Calculated properties

| Formula | Case | Method | Remark | ΔE_seg,FS from substitutional bulk Mo, solute in as-cleaved position, negative if bound [eV] |
|---|---|---|---|---|
| Re at the Σ5 (001) twist boundary in body-centred cubic Mo | area per solute atom of 0.99 nm² | DFT (r2SCAN) | not checked against measurements | -0.01 |